| compound | symmetry | case | functional | perpendicular strain ε⊥ along the (0001) normal [%] |
|---|---|---|---|---|
| LiF₂H | R-3m | ε_biax = +2% in the (0001) plane | PBE | -0.555 |
| SnPd₃ | P-6m2 | ε_biax = +2.4% in the (0001) plane | LDA | -2.550 |
| α-Si₃N₄ | P31c | ε_biax = -1% in the (0001) plane | PBEsol | 0.610 |
| Hf₃TiC₃N | R3m | ε_biax = +0.5% in the (0001) plane | PBEsol | -0.263 |
| VSnSe4 | P-3m1 | +0.75% biaxial strain in the (0001) plane | PBE+D3(BJ) | -0.797 |
| ZrSn3S8 | R-3m | -1.5% biaxial strain in the (0001) plane | PBEsol | 0.707 |
| Hf2Ta3V2C7 | R3m | +2.4% biaxial strain in the (0001) plane | PBEsol | -1.618 |
| In₂Sc₂YN₅ | R3m | ε_biax = +1% in the (0001) plane | PBEsol | -0.567 |
| NbZrN₂ | P-6m2 | ε_biax = -1% in the (0001) plane | PBEsol | 0.531 |
| ZnHgCd₂S₄ | P3m1 | ε_biax = +1.6% in the (0001) plane | r2SCAN | -1.340 |
| In₃P₂As | P3m1 | ε_biax = -2% in the (0001) plane | LDA | 1.181 |
| In₆Sb₅N | P31m | ε_biax = -2.4% in the (0001) plane | r2SCAN | 1.287 |
| CaCu5-type Cu₅Sr | - | ε_biax = +3% in the (0001) plane | r2SCAN | -2.552 |
| SnZrPb₂O₆ | R3m | ε_biax = +0.8% in the (0001) plane | LDA | -0.678 |
| ordered Ge₀.₂₅Si₀.₇₅ | R3m | ε_biax = -1.2% in the (0001) plane | PBEsol | 0.548 |
| In3GaP3As | R3m | -2% biaxial strain in the (0001) plane | PBEsol | 1.179 |
| ordered Mg₀.₅Zn₀.₅Se | R3m | ε_biax = -0.75% in the (0001) plane | LDA | 0.561 |
| ordered Mg₀.₂₅Zn₀.₇₅O | P3m1 | ε_biax = +2.4% in the (0001) plane | PBE | -2.451 |
| Sc3InN4 | R-3m | +1.6% biaxial strain in the (0001) plane | PBE | -0.751 |
| GaAuTe₂ | P3m1 | ε_biax = -2% in the (0001) plane | LDA | 1.812 |
| HfMoN2 | P-3m1 | -1% biaxial strain in the (0001) plane | LDA | 0.516 |
| Ti₃HfLa₄O₁₄ | R-3m | ε_biax = -2.4% in the (0001) plane | PBE | 2.170 |
| SnCdSb₂ | R3m | ε_biax = -3% in the (0001) plane | PBEsol | 2.668 |
| CaCu5-type LaNi5 | P6/mmm | -1% biaxial strain in the (0001) plane | PBEsol | 0.726 |
| Ni₃Ru₂Ta₂Si₈ | R3m | ε_biax = +0.5% in the (0001) plane | PBEsol | -0.532 |
| 2H-PbI₂ | - | ε_biax = -1.5% in the (0001) plane | PBE+D3(BJ) | 1.476 |
| Ga₅In₂P₇ | R3m | ε_biax = +0.75% in the (0001) plane | PBE | -0.332 |
| Bi₂Mg₂Ca | P-3m1 | ε_biax = +1% in the (0001) plane | PBEsol | -0.683 |
| 3R-MoSe2 | R3m | +1% biaxial strain in the (0001) plane | rev-vdW-DF2 | -0.679 |
| ordered Mg₀.₅Cd₀.₅S | R-3m | ε_biax = +1.5% in the (0001) plane | PBE | -1.071 |
| ordered Hf₀.₆Ti₀.₄N | R-3m | ε_biax = -2.25% in the (0001) plane | PBEsol | 1.870 |
| WS₂ | P6₃/mmc | ε_biax = +3% in the (0001) plane | PBE+D3(BJ) | -0.924 |